DFT results

LAK on r2SCAN geometries gives an O atom (bonded to 3 In and 1 Ga; 3.61 Å from the defect) at an O vacancy (charge 0; the missing O was bonded to 1 In, 1 Ga and 2 Zn; nearest metals Ga at 1.5 Å, In at 1.9 Å, Zn at 2.2 Å, Zn at 2.5 Å and In at 3.5 Å) in amorphous InGaZnO4 (cooled at 270 K/ps) (remark: such values missed their lab check; a learned potential made the glass) a quadrupole coupling C_Q of ¹⁷O of 2.13 MHz.
transition-state theory on r2SCAN+rVV10 predicts that the reaction C4H10O3P* + H2O → BuPO3H2 + OH* at a full inhibitor layer of butylphosphonic acid (bound by BuPO3H2 + OH* → PC4H10O3* + H2O; 3.3 per nm²) on a-HfO$_2$ with an OH site density of 6.7 sites/nm² (1.19 nm² cell, gas at 10 Pa) (remark: this method missed its lab check on layers' densities and losses; one patch of a glass that a learned potential made; the saddle may be that of another motion) has a log10 of the reverse rate constant in s⁻¹ (250 °C) of 11.6 and a log10 of the reaction probability per collision (250 °C) of -16.0.
r2SCAN gives H-free amorphous silicon oxycarbide (9% C) with one extra Ca atom (charge +2, mean over cells) (remark: not checked against measurements; the glass is a bond-switching model) a barrier to migrate 10 Å from its lowest site of 1.56 eV.
r2SCAN+rVV10 predicts that HfCp(NMe2)3 adsorbed on bare Co(0001) (coverage 0.68 per nm², intact) has a deformation energy of the surface of 0.75 eV, a deformation energy of the adsorbate of 1.39 eV, an interaction energy of the deformed adsorbate and surface of -4.41 eV and a nonlocal dispersion term of the adsorption energy of -1.36 eV.